Calculated properties

| formula | space group | system | experimental value | method | remark | result |
|---|---|---|---|---|---|---|
| La2Pt3NiSi4 | P-4m2, no. 115 | neutral antisite platinum on the lanthanum sublattice (Pt_La), 30-atom supercell, referenced to the pure elements | - | HSE06 | doubtful: it includes the strain energy of another functional's geometry | defect formation energy 3.8 eV |
| MgLaCuGa | F-43m, no. 216 | silver atom occupying a magnesium lattice site (Ag_Mg), on 1 of 8 sublattice sites | - | PET-OMAD-S (machine-learned potential) | - | substitution energy 0.3 eV |
| Fe2Co3Ni4 | C2/m | - | - | TM | - | net moment 1.5 μB per atom |
| Ti2Pt2InBi | Fdd2, no. 43 | iridium atom occupying a platinum lattice site (Ir_Pt), on 1 of 8 sublattice sites | - | r²SCAN0 | doubtful | net spin moment of the cell 0.250 μB; largest spin moment on one atom 0.059 μB |
| Cu2GaAsSe4 | I-42m, no. 121 | (100) surface plane, d_slab = 14.2 Å | - | PBEsol | - | surface energy 0.5 J/m² |
| La3Ir | Pnma, no. 62 | (100) surface plane, d_slab = 7.3 Å | - | r²SCAN+D3(BJ) | - | density of states within about 0.2 eV of the Fermi level 1.127 states/eV per atom |
| NaBeP | P63/mmc, no. 194 | (11-20) surface plane, d_slab = 7.3 Å | - | r²SCAN | - | ionization potential 4.8 eV |
| WPtAu | P4/nmm, no. 129 | (100) surface plane, d_slab = 4.2 Å | - | r²SCAN | - | mean distance to the nearest neighbour 2.611 Å; distance between the film's outermost nuclei 3.050 Å; shortest distance between two atoms 2.407 Å |
| CaPbOPo | P4/nmm, no. 129 | - | - | PBEsol | - | energy of mixing from Pb2OPo and Ca2OPo in the P4/nmm structure 131.8 meV/atom |
| Sc6As2S | C2/m, no. 12 | (110) surface plane, d_slab = 10.6 Å | - | HSE06 | - | computed band gap 0.0 eV |
| InSb3S6 | P21/m, no. 11 | nanosheet, number of layers: 1 | - | HSE06+D3(BJ) | - | electron affinity 4.4 eV |
| yttrium triiodide | - | nanosheet | - | LDA | - | ionization potential 6.8 eV |
| tetragonal tungsten monoboride | - | (100) surface plane, d_slab = 7.8 Å | - | HSEsol | doubtful: it includes the strain energy of another functional's geometry | surface energy 4.3 J/m² |
| AgCuAl2Se4 | I-42m, no. 121 | (100) surface plane, d_slab = 5.6 Å | - | MS0 | doubtful: it includes the strain energy of another functional's geometry | surface energy 0.9 J/m² |
| SrNi2Al9 | P6/mmm | Cu substituting for Ni, 1 in 12 | - | BEEF-vdW | - | density of states within about 0.4 eV of the Fermi level 0.361 states/eV per atom |
| Hf4TiV2N7 | R3m, no. 160 | - | - | HSE06 | not the ground state; doubtful | density of states within about 0.4 eV of the Fermi level 0.341 states/eV per atom |
| Ba3NF3 | P21/m, no. 11 | selenium atom occupying a nitrogen lattice site (Se_N), on 1 of 4 sublattice sites | - | r²SCAN | - | substitution energy -1.8 eV |
| Nb3Se | Pm-3n, no. 223 | - | - | HSE06 | - | energy of formation -0.3 eV per atom |
| alpha-quartz germanium(IV) oxide | P3121, no. 152 | (10-11) surface plane, d_slab = 13.8 Å | - | HISS | doubtful: it includes the strain energy of another functional's geometry | surface energy 1.6 J/m² |
| Ta4Mn5Al | P4/mmm | neutral Ta vacancy (8-fold site), 40-atom cell, from the pure elements | - | r²SCAN | doubtful: the reference from which the result counts may be unsound | defect formation energy 4.5 eV |
| Cs2CaH4 | I4/mmm, no. 139 | neutral calcium self-interstitial (Ca_i), calculated in a cell of 35 atoms | - | PBEsol | doubtful: the moment doesn't fit the electron count, so bands are partly filled on this k-mesh | net spin moment of the cell 0.954 μB; largest spin moment on one atom 0.106 μB |
| Ru2B3 | P63/mmc, no. 194 | selenium atom occupying a boron lattice site (Se_B) (6-fold site), on 1 of 24 sublattice sites | - | r²SCAN | - | substitution energy 4.2 eV |
| V4GaGeC2 | P-6m2, no. 187 | (11-20) surface plane, d_slab = 7.3 Å | - | PBEsol | - | density of states within about 0.2 eV of the Fermi level 0.826 states/eV per atom |
| HfFeB4 | Cmmm, no. 65 | - | - | PBEsol | - | bulk modulus 280 GPa |
| CaZr5N6 | C2/m | (010) surface, 4.9 Å film | - | HISS | doubtful | density of states within about 0.2 eV of the Fermi level 0.215 states/eV per atom |
| elemental iodine | C2, no. 5 | substitutional chlorine (Cl_I) (site 3 of 4), on 1 of 24 sublattice sites | undoped I2 (orthorhombic): band gap = 1.3 eV (approximate value) | r²SCAN0 | - | computed widest gap near the Fermi level 2.077 eV; computed gap between filled and empty levels 2.077 eV |
| Au2Sn | I4/mmm | (001) surface, 12.7 Å film | - | r²SCAN | - | mean distance to the nearest neighbour 2.757 Å; distance between the film's outermost nuclei 10.74 Å; shortest distance between two atoms 2.628 Å |
| Rb2MnF5 | P4/mmm, no. 123 | germanium atom occupying a manganese lattice site (Ge_Mn), on 1 of 4 sublattice sites | - | HISS | doubtful | computed widest gap near the Fermi level 3.354 eV |
| Mg3TiRh4 | P4/mmm, no. 123 | neutral antisite titanium on the magnesium sublattice (Ti_Mg) (site 2 of 3), 32-atom supercell, referenced to the pure elements | - | r²SCAN | - | defect formation energy -1.7 eV |
| Sn2Pt2S7Se | Pm, no. 6 | chlorine atom occupying a sulfur lattice site (Cl_S) (site 7 of 7), on 1 of 14 sublattice sites | - | r²SCAN+D3(BJ)-ATM | - | net spin moment of the cell 1 μB; largest spin moment on one atom 0.406 μB |
| WMoIrAg | Pmma, no. 51 | - | - | r²SCAN+SOC | - | density of states within about 0.2 eV of the Fermi level 0.559 states/eV per atom |
| Hf8C4N3 | C2/m, no. 12 | niobium atom occupying a hafnium lattice site (Nb_Hf) (next to 4 C and 1 N), on 1 of 16 sublattice sites | - | HSE06 | doubtful: it includes the strain energy of another functional's geometry | substitution energy 0.6 eV |